Relaxed structures from a DFT study of a Ge dangling bond (backed by two Ge and one O) near the interface of Al2O3 on Ge(001)

They can include metastable forms and reference structures, such as a clean host or a free molecule. Learned potentials proposed many of the starting structures, and made any amorphous part.

A reaction's end (Al52Ge96H6O90), relaxed in r2SCAN:
244
Lattice="11.3521 0 0 0 11.3521 0 0.9681 0.4424 29.8057" pbc="T T T"
O 8.521 8.737 0.093
Ge 2.073 1.952 0.548
Ge 4.394 4.231 0.485
Ge 5.082 10.49 0.497
Ge 7.502 1.399 0.713
Ge 10.618 4.855 0.753
Ge 1.081 6.539 0.815
Ge 7.477 7.423 0.836
Ge 9.877 9.698 0.882
Ge 3.379 0.282 1.893
Ge 5.974 2.917 1.913
Ge 0.33 3.029 1.957
Ge 3.091 5.747 1.962
Ge 8.865 5.833 2.107
Ge 0.244 8.465 2.081
Ge 5.887 8.759 2.058
Ge 8.808 0.064 2.219
Ge 1.77 10.108 3.229
Ge 10.315 1.548 3.418
Ge 7.348 4.389 3.37
Ge 4.484 7.233 3.369
Ge 4.646 1.575 3.505
Ge 1.786 4.314 3.485
Ge 10.199 7.219 3.631
Ge 7.38 9.999 3.582
Ge 0.389 0.122 4.798
Ge 8.815 2.967 4.794
Ge 5.952 5.829 4.8
Ge 3.096 8.674 4.78
Ge 5.999 0.125 4.926
Ge 3.182 2.936 4.915
Ge 0.331 5.744 4.886
Ge 8.802 8.635 5.003
Ge 1.754 1.515 6.302
Ge 7.433 1.558 6.289
Ge 4.578 4.41 6.275
Ge 10.23 4.355 6.266
Ge 1.712 7.238 6.257
Ge 7.359 7.189 6.318
Ge 4.533 10.046 6.256
Ge 10.279 10.098 6.275
Ge 8.857 0.149 7.703
Ge 0.293 2.945 7.681
Ge 5.994 2.981 7.688
Ge 3.145 5.824 7.675
Ge 8.821 5.775 7.69
Ge 0.295 8.639 7.691
Ge 5.948 8.645 7.69
Ge 3.159 11.449 7.709
Ge 4.578 1.54 9.113
Ge 10.252 1.557 9.135
Ge 1.716 4.389 9.093
Ge 7.423 4.369 9.112
Ge 4.546 7.234 9.105
Ge 10.22 7.214 9.12
Ge 1.719 10.049 9.097
Ge 7.397 10.066 9.097
Ge 3.103 2.93 10.513
Ge 8.818 2.956 10.545
Ge 5.999 5.818 10.469
Ge 11.66 5.804 10.543
Ge 3.112 8.635 10.506
Ge 8.793 8.639 10.534
Ge 6.021 11.506 10.547
Ge 11.686 11.484 10.506
Ge 4.57 4.388 11.82
Ge 4.521 10.073 11.875
Ge 10.236 10.108 11.886
Ge 1.696 1.516 12.007
Ge 7.446 1.556 12.021
Ge 10.262 4.341 11.954
Ge 7.357 7.208 11.958
Ge 1.706 7.265 11.974
Ge 5.94 3.037 13.308
Ge 3.183 5.773 13.253
Ge 8.835 5.776 13.324
Ge 5.877 8.665 13.305
Ge 11.629 8.76 13.351
Ge 3.149 11.427 13.393
Ge 8.96 11.508 13.418
Ge 11.562 2.859 13.458
Ge 1.809 4.31 14.636
Ge 7.361 10.088 14.602
Ge 4.656 1.488 14.727
Ge 10.198 7.303 14.685
Ge 7.453 4.326 14.772
Ge 4.475 7.208 14.752
Ge 1.642 10.154 14.914
Ge 10.128 1.627 15.149
Ge 11.77 5.876 15.828
Ge 6.457 0.491 15.98
Ge 6.261 6.06 15.982
Ge 8.562 8.575 16.027
Ge 3.111 2.789 16.098
Ge 2.774 8.361 16.149
Ge 7.928 2.479 16.367
Ge 0.567 0.44 16.561
O 7.467 7.239 16.67
O 1.494 7.059 16.823
H 11.044 5.183 16.994
O 1.769 1.909 17.082
O 6.368 3.14 17.367
O 9.101 9.502 17.378
H 5.955 11.524 17.376
O 3.577 9.133 17.46
O 3.578 3.552 17.639
O 5.771 5.852 17.711
O 8.698 2.328 18.05
O 11.707 11 18.079
O 6.47 9.155 18.186
Al 5.24 4.228 18.387
Al 6.592 7.35 18.538
Al 1.835 3.147 18.563
Al 0.988 6.761 18.586
Al 4.777 9.181 18.681
O 1.678 5.089 18.805
Al 7.039 2.413 18.97
O 11.404 3.058 18.97
Al 8.341 9.372 18.982
O 5.765 1.279 19.212
O 1.266 8.329 19.189
O 10.745 6.21 19.325
O 8.131 7.577 19.384
Al 11.69 9.781 19.379
Al 9.86 2.22 19.524
O 5.05 7.681 19.567
O 6.599 3.955 19.721
O 4.357 4.78 19.817
O 10.054 9.165 19.832
O 4.445 10.396 19.92
Al 11.193 4.579 20.024
O 7.694 10.655 20.04
O 2.484 3.009 20.215
Al 6.01 11.296 20.215
O 8.096 1.887 20.337
Al 2.701 4.924 20.328
Al 9.778 7.436 20.322
O 10.253 0.694 20.54
O 9.758 3.74 20.669
O 1.347 10.7 20.691
Al 5.613 4.43 21.126
O 2.947 6.574 21.079
Al 3.084 10.478 21.082
O 1.051 4.964 21.279
Al 4.515 7.5 21.258
Al 8.537 11.664 21.339
Al 11.605 0.443 21.645
Al 8.395 3.122 21.593
O 5.644 6.129 21.69
O 11.16 7.381 21.718
O 8.766 6.976 21.808
Al 2.709 2.393 21.865
Al 1.388 6.613 21.924
O 3.434 0.656 22.01
O 3.499 8.992 21.999
O 6.25 11.527 21.989
O 4.552 3.305 22.051
O 6.231 8.518 22.103
O 0.949 1.901 22.313
O 7.25 4.213 22.328
Al 7.062 6.985 22.273
O 8.812 1.672 22.56
O 8.485 10.34 22.672
Al 10.024 7.105 23.05
Al 4.892 0.605 23.057
Al 6.745 9.873 23.108
O 11.251 10.89 23.147
O 2.56 3.256 23.491
O 1.716 6.703 23.587
Al 4.283 3.47 23.8
Al 3.835 9.069 23.756
O 7.384 6.447 23.944
O 5.093 10.382 23.864
Al 0.879 2.699 24.04
Al 9.74 10.251 23.97
Al 7.101 4.591 24.087
O 10.375 5.788 24.223
O 9.982 8.456 24.175
O 4.816 1.838 24.302
Al 8.857 1.836 24.27
O 10.283 2.897 24.424
O 4.426 7.604 24.387
O 5.292 4.784 24.505
Al 1.027 10.91 24.549
O 7.372 2.764 24.564
O 2.567 10.017 24.635
Al 12.121 5.927 24.722
O 7.12 9.124 24.836
O 1.298 1.233 25.036
O 9.008 11.574 24.994
O 0.857 4.242 25.184
Al 9.928 4.406 25.388
Al 4.885 6.341 25.434
Al 7.625 7.469 25.369
O 11.198 10.067 25.58
O 8.149 4.721 25.66
Al 10.698 8.255 25.938
Al 5.153 1.486 26.046
O 12.002 6.983 26.139
O 6.556 0.389 26.18
Al 7.298 3.253 26.315
Al 6.4 9.982 26.27
O 3.696 0.588 26.439
O 9.025 7.636 26.411
Al 3.224 10.151 26.362
O 6.326 6.877 26.468
Al 2.091 1.441 26.733
O 2.745 3.094 26.669
O 3.751 5.879 26.714
Al 8.374 11.682 26.733
O 5.638 3.022 26.77
O 8.476 2.151 26.945
Al 0.891 3.842 26.962
O 2.739 8.512 26.962
O 4.86 9.61 26.962
O 10.428 4.058 27.051
O 1.672 10.979 27.225
Al 2.126 6.839 27.271
O 7.896 9.963 27.323
Al 11.243 10.57 27.434
O 11.911 2.165 27.468
Al 3.443 4.353 27.616
O 9.966 11.743 27.572
O 10.69 8.905 27.654
Al 10.12 2.273 27.77
O 1.756 5.093 27.868
Al 8.96 8.665 27.946
Al 6.381 6.815 28.277
Al 3.87 8.624 28.428
H 4.851 1.172 28.63
H 5.438 1.63 28.617
O 6.244 5.178 28.88
O 7.983 7.461 28.908
O 2.526 1.377 29.034
O 2.525 7.34 28.975
H 5.649 10.348 28.979
Al 2.106 11.046 28.997
O 5.22 7.769 29.061
H 10.995 5.006 29.195
O 11.747 10.774 29.302
O 9.618 2.577 29.448
O 3.937 3.785 29.376
O 3.295 9.946 29.438
O 7.401 0.638 29.738

A reaction's end (Al52Ge96H6O90), relaxed in r2SCAN:
244
Lattice="11.3521 0 0 0 11.3521 0 0.9681 0.4424 29.8057" pbc="T T T"
O 8.522 8.738 0.094
Ge 2.072 1.954 0.549
Ge 4.395 4.232 0.486
Ge 5.082 10.489 0.498
Ge 7.502 1.398 0.713
Ge 10.619 4.856 0.754
Ge 1.082 6.54 0.816
Ge 7.477 7.423 0.837
Ge 9.877 9.699 0.883
Ge 3.379 0.283 1.893
Ge 5.974 2.916 1.913
Ge 0.329 3.03 1.958
Ge 3.091 5.748 1.963
Ge 8.866 5.834 2.107
Ge 0.245 8.466 2.082
Ge 5.888 8.759 2.059
Ge 8.808 0.064 2.22
Ge 1.771 10.109 3.23
Ge 10.315 1.549 3.419
Ge 7.349 4.389 3.37
Ge 4.485 7.233 3.37
Ge 4.646 1.576 3.506
Ge 1.786 4.314 3.486
Ge 10.2 7.22 3.632
Ge 7.38 9.999 3.582
Ge 0.39 0.123 4.799
Ge 8.815 2.968 4.795
Ge 5.953 5.829 4.801
Ge 3.097 8.674 4.781
Ge 6 0.125 4.926
Ge 3.183 2.936 4.916
Ge 0.332 5.745 4.886
Ge 8.802 8.636 5.003
Ge 1.755 1.516 6.303
Ge 7.434 1.559 6.29
Ge 4.578 4.411 6.275
Ge 10.23 4.356 6.266
Ge 1.712 7.239 6.258
Ge 7.36 7.189 6.318
Ge 4.534 10.047 6.257
Ge 10.279 10.098 6.276
Ge 8.857 0.149 7.704
Ge 0.294 2.946 7.682
Ge 5.994 2.982 7.688
Ge 3.146 5.825 7.676
Ge 8.821 5.776 7.69
Ge 0.296 8.64 7.691
Ge 5.949 8.646 7.691
Ge 3.16 11.45 7.71
Ge 4.578 1.541 9.114
Ge 10.253 1.558 9.135
Ge 1.716 4.39 9.094
Ge 7.423 4.369 9.113
Ge 4.547 7.234 9.106
Ge 10.22 7.214 9.121
Ge 1.719 10.049 9.097
Ge 7.398 10.067 9.097
Ge 3.104 2.93 10.514
Ge 8.818 2.957 10.545
Ge 6 5.819 10.469
Ge 11.661 5.805 10.544
Ge 3.112 8.635 10.506
Ge 8.794 8.64 10.534
Ge 6.022 11.507 10.548
Ge 11.687 11.484 10.506
Ge 4.57 4.389 11.821
Ge 4.521 10.074 11.875
Ge 10.236 10.108 11.886
Ge 1.697 1.517 12.007
Ge 7.447 1.556 12.021
Ge 10.262 4.342 11.955
Ge 7.357 7.209 11.958
Ge 1.707 7.266 11.974
Ge 5.94 3.037 13.309
Ge 3.183 5.773 13.253
Ge 8.835 5.776 13.325
Ge 5.877 8.665 13.305
Ge 11.629 8.761 13.351
Ge 3.15 11.427 13.393
Ge 8.96 11.509 13.419
Ge 11.562 2.859 13.459
Ge 1.81 4.31 14.636
Ge 7.362 10.088 14.603
Ge 4.657 1.489 14.727
Ge 10.198 7.303 14.685
Ge 7.453 4.326 14.772
Ge 4.475 7.208 14.752
Ge 1.643 10.155 14.914
Ge 10.128 1.628 15.149
Ge 11.77 5.876 15.828
Ge 6.458 0.492 15.98
Ge 6.262 6.061 15.983
Ge 8.562 8.575 16.027
Ge 3.111 2.79 16.098
Ge 2.774 8.361 16.149
Ge 7.929 2.479 16.367
Ge 0.567 0.441 16.562
O 7.468 7.239 16.671
O 1.494 7.059 16.824
H 11.044 5.183 16.994
O 1.769 1.91 17.082
O 6.369 3.141 17.367
O 9.101 9.503 17.378
H 5.956 11.524 17.376
O 3.576 9.133 17.46
O 3.578 3.553 17.639
O 5.771 5.853 17.711
O 8.698 2.328 18.05
O 11.707 11 18.08
O 6.47 9.155 18.186
Al 5.24 4.228 18.387
Al 6.592 7.35 18.538
Al 1.835 3.147 18.563
Al 0.987 6.761 18.586
Al 4.777 9.18 18.681
O 1.678 5.089 18.805
Al 7.038 2.413 18.97
O 11.404 3.058 18.971
Al 8.341 9.372 18.983
O 5.765 1.28 19.213
O 1.265 8.329 19.189
O 10.744 6.21 19.325
O 8.131 7.577 19.385
Al 11.69 9.781 19.379
Al 9.86 2.22 19.525
O 5.05 7.681 19.568
O 6.599 3.956 19.722
O 4.357 4.781 19.817
O 10.054 9.166 19.832
O 4.445 10.396 19.921
Al 11.193 4.579 20.024
O 7.693 10.656 20.04
O 2.484 3.009 20.216
Al 6.01 11.296 20.215
O 8.096 1.887 20.337
Al 2.701 4.925 20.328
Al 9.777 7.436 20.322
O 10.252 0.694 20.541
O 9.757 3.74 20.669
O 1.346 10.7 20.691
Al 5.613 4.43 21.127
O 2.946 6.575 21.079
Al 3.084 10.478 21.082
O 1.05 4.964 21.279
Al 4.515 7.5 21.258
Al 8.536 11.664 21.34
Al 11.605 0.443 21.645
Al 8.395 3.122 21.594
O 5.644 6.129 21.691
O 11.159 7.381 21.718
O 8.765 6.976 21.809
Al 2.709 2.393 21.865
Al 1.388 6.613 21.924
O 3.434 0.656 22.01
O 3.499 8.992 21.999
O 6.251 11.528 21.988
O 4.551 3.305 22.052
O 6.231 8.518 22.104
O 0.949 1.901 22.313
O 7.25 4.213 22.329
Al 7.062 6.985 22.274
O 8.811 1.673 22.56
O 8.485 10.34 22.672
Al 4.892 0.606 23.057
Al 10.024 7.105 23.05
Al 6.745 9.873 23.109
O 11.251 10.89 23.147
O 2.56 3.256 23.491
O 1.716 6.703 23.587
Al 4.283 3.47 23.8
Al 3.836 9.069 23.757
O 7.383 6.447 23.944
O 5.093 10.382 23.864
Al 0.879 2.699 24.04
Al 9.74 10.251 23.971
Al 7.101 4.591 24.088
O 10.375 5.788 24.223
O 9.982 8.456 24.175
O 4.815 1.838 24.303
Al 8.857 1.836 24.271
O 10.283 2.896 24.424
O 4.426 7.605 24.387
O 5.292 4.784 24.506
Al 1.027 10.91 24.55
O 7.371 2.764 24.564
O 2.568 10.017 24.635
Al 12.121 5.927 24.722
O 7.12 9.124 24.836
O 1.298 1.233 25.036
O 9.008 11.574 24.994
O 0.857 4.242 25.184
Al 9.928 4.406 25.388
Al 4.886 6.341 25.434
Al 7.626 7.469 25.37
O 11.198 10.067 25.58
O 8.149 4.721 25.661
Al 10.699 8.255 25.939
Al 5.154 1.486 26.046
O 12.002 6.983 26.139
O 6.556 0.389 26.18
Al 7.298 3.252 26.316
Al 6.4 9.982 26.271
O 3.696 0.589 26.44
O 9.026 7.637 26.411
Al 3.224 10.151 26.362
O 6.326 6.878 26.469
Al 2.092 1.442 26.733
O 2.745 3.094 26.669
O 3.751 5.88 26.715
Al 8.375 11.681 26.734
O 5.639 3.022 26.771
O 8.477 2.15 26.945
Al 0.891 3.842 26.962
O 2.739 8.512 26.962
O 4.86 9.61 26.962
O 10.429 4.058 27.052
O 1.673 10.98 27.226
Al 2.126 6.839 27.271
O 7.896 9.963 27.323
Al 11.245 10.57 27.435
O 11.912 2.165 27.469
Al 3.443 4.353 27.617
O 9.966 11.743 27.573
O 10.691 8.905 27.654
Al 10.121 2.272 27.77
O 1.756 5.094 27.868
Al 8.961 8.665 27.947
Al 6.382 6.816 28.278
Al 3.87 8.625 28.428
H 4.851 1.176 28.64
H 5.438 1.633 28.625
O 6.245 5.178 28.881
O 7.984 7.461 28.909
O 2.527 1.378 29.035
O 2.526 7.34 28.976
H 5.649 10.348 28.98
Al 2.107 11.047 28.998
O 5.22 7.77 29.061
H 10.995 5.006 29.195
O 11.748 10.775 29.303
O 9.618 2.576 29.449
O 3.937 3.787 29.377
O 3.297 9.947 29.438
O 7.402 0.635 29.739

A reaction's end (Al52Ge96H6O90), relaxed in HSE06:
244
Lattice="11.3521 0 0 0 11.3521 0 0.9681 0.4424 29.8057" pbc="T T T"
O 8.533 8.734 0.094
Ge 4.383 4.237 0.491
Ge 5.064 10.494 0.511
Ge 2.064 1.957 0.555
Ge 7.488 1.404 0.705
Ge 10.62 4.861 0.768
Ge 1.081 6.55 0.818
Ge 7.481 7.434 0.828
Ge 9.877 9.701 0.873
Ge 3.367 0.289 1.904
Ge 5.968 2.923 1.916
Ge 0.335 3.038 1.974
Ge 3.087 5.754 1.969
Ge 8.859 5.843 2.11
Ge 0.243 8.476 2.084
Ge 5.891 8.765 2.063
Ge 8.809 0.073 2.208
Ge 1.767 10.115 3.236
Ge 10.313 1.554 3.421
Ge 7.344 4.395 3.372
Ge 4.486 7.239 3.373
Ge 4.642 1.584 3.511
Ge 1.786 4.325 3.496
Ge 10.196 7.227 3.632
Ge 7.383 10.01 3.581
Ge 0.386 0.128 4.803
Ge 8.812 2.973 4.795
Ge 5.951 5.835 4.804
Ge 3.096 8.68 4.783
Ge 5.999 0.133 4.927
Ge 3.182 2.944 4.923
Ge 0.328 5.754 4.891
Ge 8.801 8.645 5.005
Ge 1.751 1.522 6.306
Ge 7.432 1.566 6.293
Ge 4.579 4.418 6.282
Ge 10.227 4.361 6.268
Ge 1.712 7.246 6.261
Ge 7.358 7.197 6.32
Ge 4.534 10.053 6.258
Ge 10.279 10.104 6.281
Ge 8.855 0.154 7.708
Ge 0.292 2.953 7.685
Ge 5.994 2.987 7.694
Ge 3.144 5.83 7.681
Ge 8.82 5.782 7.693
Ge 0.295 8.645 7.697
Ge 5.948 8.653 7.695
Ge 3.16 11.456 7.712
Ge 4.577 1.546 9.119
Ge 10.251 1.564 9.139
Ge 1.715 4.395 9.098
Ge 7.423 4.375 9.117
Ge 4.545 7.24 9.111
Ge 10.219 7.218 9.126
Ge 1.719 10.055 9.101
Ge 7.398 10.071 9.103
Ge 3.101 2.934 10.519
Ge 5.999 5.825 10.473
Ge 11.66 5.81 10.55
Ge 3.11 8.639 10.512
Ge 8.793 8.642 10.541
Ge 11.687 11.491 10.508
Ge 6.022 0.16 10.554
Ge 8.816 2.962 10.551
Ge 4.57 4.393 11.824
Ge 4.522 10.077 11.88
Ge 10.239 10.113 11.887
Ge 1.696 1.521 12.013
Ge 7.447 1.56 12.029
Ge 10.263 4.344 11.961
Ge 7.357 7.21 11.966
Ge 1.704 7.269 11.983
Ge 5.94 3.042 13.313
Ge 3.181 5.774 13.258
Ge 8.837 5.777 13.332
Ge 5.875 8.665 13.311
Ge 11.63 8.768 13.359
Ge 3.15 11.431 13.396
Ge 8.966 11.513 13.421
Ge 11.558 2.859 13.465
Ge 1.804 4.312 14.642
Ge 7.364 10.093 14.6
Ge 4.652 1.498 14.729
Ge 10.193 7.311 14.691
Ge 7.452 4.328 14.78
Ge 4.475 7.206 14.757
Ge 1.652 10.155 14.92
Ge 10.129 1.623 15.157
Ge 11.774 5.891 15.834
Ge 6.46 0.501 15.972
Ge 6.262 6.062 15.996
Ge 8.553 8.578 16.035
Ge 3.103 2.79 16.107
Ge 2.781 8.358 16.159
Ge 7.928 2.485 16.373
Ge 0.576 0.438 16.562
O 7.457 7.25 16.67
O 1.507 7.064 16.822
H 11.052 5.212 17.013
O 1.766 1.907 17.082
O 6.369 3.142 17.373
O 9.094 9.498 17.383
H 5.961 11.512 17.364
O 3.592 9.121 17.464
O 3.575 3.546 17.644
O 5.783 5.848 17.72
O 8.699 2.337 18.047
O 11.711 10.987 18.07
O 6.475 9.155 18.204
Al 5.245 4.223 18.395
Al 6.596 7.352 18.546
Al 1.836 3.147 18.569
Al 0.985 6.754 18.585
Al 4.782 9.176 18.689
O 1.68 5.087 18.802
Al 7.04 2.402 18.967
O 11.405 3.059 18.973
Al 8.349 9.364 18.989
O 5.787 1.25 19.198
O 1.257 8.321 19.181
O 10.745 6.203 19.324
O 8.137 7.571 19.386
Al 11.692 9.776 19.373
Al 9.859 2.223 19.528
O 5.055 7.677 19.572
O 6.587 3.934 19.73
O 4.357 4.779 19.82
O 10.06 9.157 19.831
O 4.451 10.39 19.926
Al 11.193 4.575 20.022
O 7.708 10.647 20.049
O 2.484 3.01 20.219
Al 6.024 11.28 20.213
O 8.105 1.881 20.331
Al 2.7 4.923 20.325
Al 9.782 7.431 20.324
O 10.262 0.698 20.544
O 9.756 3.737 20.664
O 1.354 10.692 20.688
Al 5.61 4.427 21.13
O 2.943 6.572 21.077
Al 3.091 10.472 21.085
O 1.052 4.96 21.271
Al 4.514 7.494 21.259
Al 8.548 11.662 21.338
Al 11.616 0.438 21.643
Al 8.39 3.119 21.586
O 5.643 6.126 21.69
O 11.154 7.366 21.715
O 8.765 6.977 21.811
Al 2.716 2.39 21.867
Al 1.384 6.603 21.919
O 3.44 0.652 22.006
O 3.505 8.987 22.003
O 6.25 11.512 21.986
O 4.55 3.303 22.053
O 6.232 8.509 22.108
O 0.962 1.892 22.314
O 7.25 4.216 22.319
Al 7.062 6.978 22.275
O 8.81 1.674 22.552
O 8.489 10.339 22.669
Al 10.024 7.1 23.049
Al 4.894 0.594 23.052
Al 6.749 9.868 23.101
O 11.264 10.884 23.145
O 2.567 3.246 23.493
O 1.702 6.691 23.579
Al 4.289 3.458 23.8
Al 3.845 9.062 23.76
O 7.38 6.439 23.943
O 5.099 10.375 23.861
Al 0.886 2.692 24.037
Al 9.75 10.246 23.957
Al 7.099 4.587 24.079
O 10.372 5.785 24.224
O 9.99 8.454 24.169
O 4.819 1.825 24.296
Al 8.864 1.833 24.263
O 10.291 2.891 24.409
O 4.417 7.595 24.395
O 7.374 2.76 24.535
O 5.29 4.774 24.508
O 2.576 10.017 24.635
Al 1.034 10.906 24.552
Al 12.114 5.925 24.722
O 7.117 9.114 24.829
O 1.302 1.23 25.034
O 9.02 11.566 24.974
O 0.856 4.238 25.177
Al 9.928 4.393 25.375
Al 4.88 6.331 25.439
Al 7.616 7.463 25.366
O 8.151 4.706 25.643
O 11.205 10.061 25.574
Al 10.694 8.253 25.928
Al 5.161 1.472 26.039
O 12.003 6.989 26.131
O 6.565 11.731 26.16
Al 7.306 3.232 26.284
Al 6.398 9.976 26.258
O 3.694 0.594 26.443
O 9.02 7.633 26.399
Al 3.226 10.155 26.361
O 6.322 6.871 26.469
Al 2.087 1.445 26.729
O 2.735 3.1 26.688
O 3.743 5.878 26.722
Al 8.384 11.668 26.704
O 5.664 2.992 26.763
O 8.498 2.135 26.887
O 4.858 9.616 26.949
Al 0.881 3.84 26.954
O 10.424 4.053 27.038
O 2.738 8.518 26.965
O 1.67 10.985 27.218
Al 2.12 6.849 27.269
O 7.895 9.96 27.306
Al 11.242 10.565 27.425
O 11.904 2.164 27.457
Al 3.407 4.369 27.635
O 10.678 8.904 27.639
O 9.963 11.734 27.561
Al 10.115 2.265 27.751
O 1.733 5.104 27.862
Al 8.952 8.662 27.928
Al 6.373 6.821 28.279
Al 3.863 8.629 28.425
H 4.833 1.17 28.648
H 5.415 1.636 28.622
O 6.234 5.195 28.899
O 7.977 7.473 28.908
O 2.521 7.34 28.976
H 5.631 10.346 28.995
Al 2.101 11.051 28.988
O 2.502 1.381 29.055
O 5.215 7.781 29.053
H 11 4.996 29.21
O 11.746 10.76 29.29
O 9.578 2.572 29.416
O 3.922 3.793 29.388
O 3.289 9.953 29.427
O 7.37 0.648 29.766
